crystal & space group & system & theory & remark & result \\
\hline
Pb$_2$Sn$_2$Te$_3$Se & Cm & - & PET-OMAD-S (machine-learned potential) & - & ΔH$_f$ -0.4 eV per atom \\
YAg2Al & P63/mmc & - & HSE06 hybrid DFT & doubtful: it includes the strain energy of another functional's geometry & ΔH$_f$ -0.3 eV per atom \\
TiPd$_2$Sn & P4/mmm & - & vdW-DF-cx & - & ΔH$_f$ -0.6 eV per atom \\
HfTiNi$_6$ & Cmmm & - & r2SCAN meta-GGA & without LO-TO splitting & top zone-centre optical mode 256 cm^-1 \\
BaSbAuTe$_3$ & P2$_1$/m & - & DFT (PBEsol) & - & calculated direct gap E$_g$,dir 0.387 eV \\
Ga$_4$C$_3$ & R$\bar{3}$m & - & r2SCAN meta-GGA & - & softest optical mode frequency at q = 0 (negative if unstable) 99.84 cm^-1 \\
In$_5$P$_3$AsSb & R3m & - & WC & - & calculated E$_{gap}$ 0.0 eV \\
TaWZr$_2$C$_4$ & Pmm2 & - & r2SCAN meta-GGA & - & ΔH$_f$ -0.2 eV per atom \\
AgAlSiTe3Se & P1 & - & DFT-LDA & - & mixing enthalpy with respect to I$\bar{4}$ AgAlSiTe$_4$ and I$\bar{4}$ AgAlSiSe$_4$ 9.269 meV/atom \\
Zr3CuAl3Ge2 & P-62m & - & r2SCAN meta-GGA & - & atomic volume 17 Å^3/atom \\
YScB$_4$ & Pmmm & (1+1) SL & r2SCAN meta-GGA & - & atomic volume 11 Å^3/atom \\
Sc$_2$Zr$_2$O$_7$ & Fd$\bar{3}$m & - & MACE-MPA-0 (machine-learned potential) & - & ΔH$_f$ -3.3 eV per atom \\